{"compound": "NiBi2", "space_group": "Pa-3", "system": "arsenic replacing bismuth, 1 of 16 replaced", "method": "GGA-PBEsol", "substitution energy E_sub [eV]": -0.10}
{"compound": "Y2H2ClI3", "space_group": "P3m1", "system": "Br substituting for Cl, 1 in 4", "method": "r²SCAN+D3(BJ)", "substitution energy E_sub [eV]": 0.36}
{"compound": "B11 TiAu", "space_group": "P4/nmm", "system": "Zr substituting for Au, 1 in 16", "method": "LDA", "remark": "doubtful: it includes the strain energy of another functional's geometry", "substitution energy E_sub [eV]": 1.28}
{"compound": "SrGaSi", "space_group": "I41md", "system": "yttrium replacing strontium, 1 of 10 replaced", "method": "rev-vdW-DF2", "remark": "doubtful: it includes the strain energy of another functional's geometry", "substitution energy E_sub [eV]": -0.52}
{"compound": "Ti3TaIn2C2", "space_group": "P3m1", "system": "tungsten replacing tantalum, 1 of 4 replaced", "method": "optB86b-vdW", "remark": "doubtful: it includes the strain energy of another functional's geometry", "substitution energy E_sub [eV]": 0.87}
{"compound": "PdZnF6", "space_group": "R-3", "system": "gallium replacing zinc, 1 of 4 replaced", "method": "vdW-DF2", "substitution energy E_sub [eV]": -0.79}
{"compound": "CdAs4", "space_group": "P21/c", "system": "selenium replacing arsenic (4-fold site), 1 of 24 replaced", "method": "HSE", "remark": "doubtful: it includes the strain energy of another functional's geometry", "substitution energy E_sub [eV]": 0.42}
{"compound": "Mn3Fe3PtNi", "space_group": "P4mm", "system": "chromium replacing manganese (next to 4 Fe, 4 Mn and 4 Ni), 1 of 12 replaced", "method": "MACE-MPA-0 (machine-learned potential)", "substitution energy E_sub [eV]": 0.05}